Simulation summary

the aqueous acid–base equilibrium [Hf(H3SiO4)(OH)3(H2O)2] ⇌ H⁺ + [Hf(H3SiO4)(OH)4(H2O)]⁻ (ligand, in any protonation state: silicate) was studied in DLPNO-CCSD(T)/CBS//B3LYP-D4 plus ωB97M-V/SMD solvation with no outer waters and a literature proton hydration energy (remark: the same calculation in ωB97M-V/SMD missed its lab check; the method's mean absolute error on like measurements is 4.4 log units), where its pKa at 25 °C equals 7.9. A N(Si) center in cobalt monosilicide (CoSi) (space group P213) was studied in r²SCAN, where its relaxation volume (216-site supercell) equals 1.1 Å³, its distance from the defect atom to the nearest Co atom equals 1.84 Å, its displacement of the N defect atom from the center of its site equals 0.59 Å and its Bader charge of the N defect atom equals -0.91 e. Within r2SCAN+rVV10, monoclinic (P21/c) HfO2 with Lu on 6.25% of the cation sites and compensating vacancies on 1.56% of the O sites (stress-free, one quasi-random Hf30Lu2O63 cell) (remark: not checked against measurements) is found to have a shortest edge of the pseudocubic cell of 5.108 Å, a middle edge of the pseudocubic cell of 5.191 Å and a longest edge of the pseudocubic cell of 5.273 Å. An O atom (bonded to 1 In, 1 Ga and 2 Zn; 3.96 Å from the defect) at interstitial H (charge +1; as a hydroxyl; nearest metals Zn at 2.3 Å, Ga at 2.4 Å, Zn at 2.8 Å, In at 3.0 Å and Ga at 3.1 Å) in amorphous InGaZnO4 was studied in r²SCAN (remark: not checked against measurements; a learned potential made the glass; the structure isn't a minimum in HSE06; includes a lasting rearrangement of the glass; without the cell's charged background, about 0.2 eV higher per unit of positive charge; with the core hole its sign may differ), where its initial-state O 1s binding-energy shift (relative to its element's mean in the defect-free film) equals 0.17 eV and its initial-state O 1s binding-energy shift (relative to the same atom without the defect) equals 0.19 eV. Within one-shot HSE06 on r2SCAN+rVV10 orbitals and geometries, a freestanding (010)-oriented monoclinic ZrO2 (P21/c) thin film with a thickness of 7 cation layers (bare) (remark: not checked against measurements; the k-mesh can miss a band edge) is found to have an ionisation energy (mean of both faces) of 8.90 eV, an electron affinity (mean of both faces) of 3.72 eV and a computed band gap (counting any surface states) of 5.17 eV. an Ru atom dissolved interstitially in amorphous Ru50Zr50 (relaxed from the largest voids, mean over sites) was studied in r²SCAN (remark: a learned potential made the glass), where its Bader charge of Ru (at rest) equals -1.38 e, its Bader volume of Ru (at rest) equals 21.6 Å³, its magnetic moment of Ru (at rest) equals 0.0 μB and its distance from Ru to its nearest atom (at rest) equals 2.53 Å. SiCl3I_ads → SiCl2I_ads + Cl_ads on silicon-terminated CoSi2(111) was studied in optB88-vdW//rev-vdW-DF2 (remark: the same calculation in rev-vdW-DF2 missed its lab check), where its activation barrier from the adsorbed reactant equals 1.14 eV and its energy of the transition state relative to the gas-phase reactant equals 0.53 eV. Within PBE0-D3(BJ)//ωB97X-D3(BJ), the gas-phase dissociative ionization e⁻ + InMe(NH2) → In(NH2)⁺ + CH3 + 2 e⁻ (remark: not checked against measurements) is found to have a thermochemical threshold energy at 0 K of 8.63 eV. Within RPBE on r2SCAN geometries, the recoil ejection of Si(CH3)2 from the surface of amorphous SiO2 with 4.1 Si-CH3 per nm² (kick along the outward normal to the group Si(CH3)2 as a whole, which has 2 Si-O bonds to the surface and whose Si lies 2.64 Å below the highest atom, 1.45 nm² cell at 0 K) (remark: not checked against measurements; a learned potential made the glass) is found to have a frozen-atom removal energy (to take neutral Si(CH3)2 far away with every atom frozen) of 9.42 eV. Within B2GP-PLYP-D3(BJ)//ωB97X-D3(BJ), the GeF3(NH3) + F⁻ channel of DEA to gaseous GeF4(NH3) (remark: not checked against measurements) is found to have a thermochemical threshold energy at 0 K of 2.01 eV. Within r2SCAN+rVV10, Hf0.5Zr0.5O2 in the tetragonal P42/nmc phase (clamped to the polar phase's (111) plane at -3% biaxial strain, in its own lowest orientation, one quasi-random Hf16Zr16O64 cell) (remark: the tetragonal cell is distorted, and is tetragonal only on average) is found to have an effective coordination number of Hf of 6.1, a mean bond length of Hf of 2.114 Å, an effective coordination number of Zr of 6.1, a mean bond length of Zr of 2.124 Å, an effective coordination number of O of 3.1 and a mean bond length of O of 2.123 Å. Within PBEsol (partly with r2SCAN force constants) + T-matrix and Boltzmann transport, Ge on Al's site in wurtzite AlN (space group P63mc) (charge -1, no free-carrier scattering, 1e20 defects/cm³, averaged over directions) (remark: the same calculation in r2SCAN missed its lab check on dopants that give free carriers; the defect's scattering is probably a little low) is found to have a lattice thermal conductivity at 300 K (with only the defect's force-constant change) of 113 W/(m K). An ordered monolayer of the phosphonic acid C18H39O3P (R-PO(OH)2 → RPO3H* + H*, R = octadecyl, H* on a surface anion) on clean (111) facet of Cu2O was studied in BEEF-vdW on rev-vdW-DF2 geometries (remark: this kind of calculation missed its lab check; a non-stoichiometric surface may be more stable; at one density or more, not every molecule is bonded to the surface; at one density or more, protons moved, so the layer isn't quite the equation's product; at one density or more, includes a rearrangement of the surface), where its packing density with the lowest energy per molecule (out of 3.23 and 4.84) equals 3.23 molecules/nm². Within LDA, BaTiO3 perovskite (2 Y_Ti + 1 O vacancy per 8 f.u.) (lowest arrangement found, stress-free, space group P1, pseudocubic axes a ≤ b ≤ c) (remark: not checked against measurements; includes local shifts around the defects) is found to have a mean polar displacement of Ti along a of 0.111 Å, a mean polar displacement of Ti along b of 0.111 Å, a mean polar displacement of Ti along c of 0.055 Å and an ionic polarization from formal charges of 17.3 μC/cm². the entrance-channel complex of the gas-phase RuO4 + Si(NH2)(OSiH3)3 → RuO3(OSi(OSiH3)3)(NH2) reaction (singlet; second reactant: a molecular model of an amino group on oxide; surface modeled: silicon oxynitride) was studied in ωB97X-D3(BJ), where its Si-N distance (bond that the reaction breaks) equals 1.71 Å, its Si-N Mayer bond order (bond that the reaction breaks) equals 1.24, its Ru-N distance (bond that the reaction forms) equals 3.09 Å, its Ru-N Mayer bond order (bond that the reaction forms) equals 0.08, its Si-O distance (bond that the reaction forms) equals 3.25 Å and its Si-O Mayer bond order (bond that the reaction forms) equals 0.00. the gas-phase reaction MoOF3 → MoF3 + O was studied in r2SCAN-D4//PBE0-D3(BJ) (remark: not checked against measurements), where its reaction enthalpy at 298 K equals 609.2 kJ/mol.